Simulation summary

SiH3SiH2(a) → SiH3(a) + SiH2(a) on the molybdenum (111) surface was studied in RPBE//rev-vdW-DF2 (remark: not checked against measurements), where its ΔE_r (each adsorbed species calculated separately) equals -1.79 eV.
Within RPBE//rev-vdW-DF2, the reaction Cu(P(CH3)3)(acac)* + H* → Cu(P(CH3)3)* + Hacac* on Cu(111) (Hacac: acetylacetone (enol), acac: acetylacetonate) (remark: this method puts whole depositions too far uphill) is found to have a ΔE_r (each adsorbed species calculated separately) of -0.36 eV.
The reaction Ge-H* + BCl3 → Ge-Cl* + BHCl2 on Ge(100)-(2×1):H with one H per dimer atom (supercell area of 1.28 nm²) was studied in ωB97M-V//r2SCAN+rVV10 (remark: not checked against measurements), where its ΔE, separated reactants → adsorbed products equals -0.44 eV, its reaction energy from the separated reactants to the separated products equals -0.09 eV and its energy cost of desorbing the volatile by-product equals 0.36 eV.
the decomposition of surface-bound BNB to surface-bound BN and boron adatom on Ru(10-15) was studied in RPBE//rev-vdW-DF2 (remark: not checked against measurements), where its ΔE_r (each adsorbed species calculated separately) equals -0.25 eV.
The etch step (*Si)2SiF2 + H(g) → (*Si)SiHF2 + *Si• (H• breaking the Si-Si back bond; once the site has reacted with 1 F2) on Si(100)-(2×1):F with one F on each dimer atom (cell area 1.18 nm²) was studied in rev-vdW-DF2//r2SCAN+rVV10 (remark: not checked against measurements), where its reaction energy relative to the separated reactants equals -1.37 eV.
the decomposition of surface-bound WO2Cl to surface-bound WOCl and oxygen adatom on W(110) was studied in r2SCAN+rVV10//rev-vdW-DF2 (remark: this method puts whole depositions too far uphill), where its ΔE_r (each adsorbed species calculated separately) equals -0.94 eV.
The reaction Ru(cymene)(chd·H)* + H2 → Ru(chd·H)(H2)* + cymene (with further changes of bonds) on methylated amorphous SiO2 (a model of SiOCH), with 2.8 Si-CH3 and 1.4 OH per nm², carrying the product of O-H* + Ru(cymene)(chd) → O-Ru(cymene)(chd·H)* (1.45 nm² cell) was studied in r2SCAN+rVV10 (remark: not checked against measurements; one patch of a glass that a learned potential made; other bonds change too; the slab may have a lower form), where its ΔE, separated reactants → adsorbed products equals 0.51 eV, its reaction energy from the separated reactants to the separated products equals 1.29 eV and its energy cost of desorbing the volatile by-product equals 0.78 eV.
the reaction Ta((CH3)3CN)(NH3)* → Ta((CH3)3CNH)(NH2)* on N-terminated ε-TaN(10-11) was studied in r2SCAN+rVV10//rev-vdW-DF2 (remark: this method puts whole depositions too far uphill), where its ΔE_r (each adsorbed species calculated separately) equals -0.57 eV.
splitting of chemisorbed SiH3N(CH3)2 into adsorbed SiH2N(CH3)2 and a hydrogen adatom on Si-terminated MoSi2(112) with the tetragonal structure was studied in optB88-vdW//rev-vdW-DF2 (remark: not checked against measurements), where its ΔE_r (each adsorbed species calculated separately) equals -0.90 eV.
Within r2SCAN+rVV10, the reaction BH3(g) + H* → BH2* + H2(g) (exchange with a surface group; the two bonds swap partners) at a surface Si atom on H-covered Si0.5Ge0.5(001)-2×1, strained to the lattice of Si (−2.0%) (2.36 nm² cell) (remark: not checked against measurements; one random arrangement of the alloy; other bonds change too) is found to have a reaction energy from separated reactants to separated products of -0.10 eV, a reaction energy to the adsorbed product state, referenced to the separated reactants, before desorption of -0.15 eV and an energy needed to release the adsorbed product into the gas phase of 0.05 eV.
Within r2SCAN+rVV10//rev-vdW-DF2, CCHCC(a) → CHC(a) + C2(a) on the iridium (211) surface (remark: not checked against measurements) is found to have a ΔE_r (each adsorbed species calculated separately) of -1.04 eV.
Within rev-vdW-DF2, the reaction of adsorbed HCl with adsorbed O to give adsorbed OH and adsorbed Cl on the Al-terminated (110) surface of Al3Ti (remark: not checked against measurements) is found to have a ΔE_r (each adsorbed species calculated separately) of -0.60 eV.
Within r2SCAN+rVV10, the reaction [C6H6N]* + Ru(tmm)(CO)3 → [C6H6N]Ru(tmm)(CO)2* + CO (Ru(tmm)(CO)3 = tricarbonyl(trimethylenemethane)ruthenium) at a full inhibitor layer of aniline (bound by aniline + OH* → C6H6N* + H2O; 2.7 per nm²) on amorphous TiO2 with 4.1 OH per nm² (1.46 nm² cell) (remark: not checked against measurements; one patch of a glass that a learned potential made; the separated products may be too high) is found to have a reaction energy from the separated reactants to the separated products of 0.28 eV.
Within rev-vdW-DF2, the loss of one H atom from adsorbed CH3CNCH2 to the Al/Ir-terminated IrAl(110) surface, leaving CH3CNCH* and H* (remark: not checked against measurements) is found to have a ΔE_r (each adsorbed species calculated separately) of -0.43 eV.
Within RPBE//rev-vdW-DF2, dissociation of adsorbed SiFN(CH3)2 into SiN(CH3)2* and F* on Si-terminated CoSi2(111) (remark: not checked against measurements) is found to have a ΔE_r (each adsorbed species calculated separately) of 0.01 eV.
The reaction Ru(dmbd)(CO)3 → Ru(dmbd)(CO)2* + CO* (Ru(dmbd)(CO)3 = tricarbonyl(2,3-dimethylbutadiene)ruthenium) on bare C54-TiSi2(001) (1.57 nm² cell) was studied in optB88-vdW//r2SCAN+rVV10 (remark: not checked against measurements; other bonds change too; the slab has a lower form), where its ΔE, separated reactants → adsorbed products equals -2.94 eV.